r²SCAN+rVV10 run on Pnnm CaBr2(100) on R-3m Cs2O(0001) finished: work of separation = 0.14 J/m², shortest distance across = 3.95 Å, interface dipole = 1.46 eV
r²SCAN+rVV10 run on tetragonal CaMoO4(112) with a monoclinic NdCuS2(001) overlayer finished: work of separation = 1.13 J/m², shortest distance across = 2.45 Å, interface dipole = 0.63 eV
r²SCAN+rVV10 run on monoclinic As2Se3(010) with a tetragonal CoSn2(101) overlayer (remark: this method failed a lab check: work of separation) finished: work of separation = 0.49 J/m²
r²SCAN+rVV10 run on cubic SrSe(100) with a monoclinic TaAs2(10-1) overlayer (remark: this method failed a lab check: work of separation) finished: work of separation = 0.48 J/m²
r²SCAN+rVV10 run on Pm-3m ZrRu(100) on Pca21 HfO2(100) (remark: this method failed a lab check: work of separation) finished: work of separation = 2.51 J/m²
r²SCAN+rVV10 run on hexagonal AgAlO2(10-10) with a cubic ScF3(110) overlayer finished: work of separation = 0.69 J/m², shortest distance across = 1.83 Å, interface dipole = 2.43 eV
r²SCAN+rVV10 run on hexagonal Ti2GaN(0001) with a cubic Co(111) overlayer finished: work of separation = 5.18 J/m², shortest distance across = 2.37 Å, contact potential = 0.04 eV
r²SCAN+rVV10 run on tetragonal BaTiO3(110) with a tetragonal TiAl3(001) overlayer (remark: this method failed a lab check: work of separation) finished: work of separation = 2.00 J/m²